At the HSE06 level, F on O's site next to F on O's site in cubic Sc2O3 [Ia-3] (in its lowest form at each charge) (remark: the pair may not be bound; not checked against measurements) shows a formation enthalpy change ΔH$_{f}$ of the defect (q = +2, E$_{F}$ = E$_{VBM}$) at -1.5% hydrostatic volumetric strain of 54 meV, a formation enthalpy change ΔH$_{f}$ of the defect (q = +2, E$_{F}$ = E$_{VBM}$) at +1.5% hydrostatic volumetric strain of -56 meV, a formation energy relative to the unstrained crystal at -2% biaxial strain in the (001) plane, most stable orientation, defect charge +2, Fermi energy at the valence band edge of 185 meV, a formation energy relative to the unstrained crystal at +2% biaxial strain in the (001) plane, most stable orientation, defect charge +2, Fermi energy at the valence band edge of 65 meV, a strain-induced shift in formation energy for the lowest-energy defect orientation, uniaxial stress along [110], -1% strain, q = +2, E$_{F}$ = E$_{VBM}$ of 32 meV and a strain-induced shift in formation energy for the lowest-energy defect orientation, uniaxial stress along [110], +1% strain, q = +2, E$_{F}$ = E$_{VBM}$ of 5 meV. At the HSE06 level, a C substitutional neighboring a Sn substitutional in germanium-I (charge-state-specific ground-state geometry) shows a ΔE^f (q = 0, hydrostatic, ΔV/V$_{0}$ = -1.5%) of -121 meV, a ΔE^f (q = 0, hydrostatic, ΔV/V$_{0}$ = +1.5%) of 116 meV, a formation energy shift for q = 0 under -2% in-plane biaxial strain on (001), energetically preferred orientation of -218 meV, a formation energy shift for q = 0 under +2% in-plane biaxial strain on (001), energetically preferred orientation of 195 meV, a formation energy at -1% strain under [110] uniaxial stress relative to the unstrained crystal, charge state 0, energetically most favourable orientation of -56 meV and a formation energy at +1% strain under [110] uniaxial stress relative to the unstrained crystal, charge state 0, energetically most favourable orientation of 45 meV.